Calculated properties

- La2PtCu5 (space group No. 63): r²SCAN field gradient Vzz (Pt) 28.3 ×10²¹ V/m², field gradient's asymmetry (Pt) 0.34
- Ra2HgSb2 (space group No. 72): r²SCAN+rVV10 field gradient Vzz (Hg) 3.19 ×10²¹ V/m², field gradient's asymmetry (Hg) 0.32, quadrupole coupling size (Hg) 29.8 MHz, highest NQR line (Hg) 15.2 MHz
- Mg6AuIn2 (space group No. 189): r²SCAN field gradient Vzz (Au) 17.5 ×10²¹ V/m², field gradient's asymmetry (Au) 0.00, quadrupole coupling size (Au) 231 MHz, highest NQR line (Au) 116 MHz
- PbAu2F8 (space group I422): r²SCAN field gradient Vzz (Pb) -0.55 ×10²¹ V/m², field gradient Vzz (Au) -22.0 ×10²¹ V/m², field gradient's asymmetry (Au) 0.04, quadrupole coupling size (Au) 291 MHz, highest NQR line (Au) 145 MHz
- HfCrIr2 (space group P4/mmm): r²SCAN field gradient Vzz (Hf) -7.85 ×10²¹ V/m², quadrupole coupling size (Hf) 639 MHz, highest NQR line (Hf) 137 MHz
- MnPtZn2 (space group No. 59): r²SCAN field gradient Vzz (Pt) -4.96 ×10²¹ V/m², field gradient's asymmetry (Pt) 0.29
- Sr2La6Cu3IrO16 (space group C2/m): r²SCAN+U field gradient Vzz (Ir) -20.4 ×10²¹ V/m², field gradient's asymmetry (Ir) 0.33
- Sc2PtGa3 (space group P3m1): r²SCAN field gradient Vzz (Pt) 10.9 ×10²¹ V/m², field gradient's asymmetry (Pt) 0.00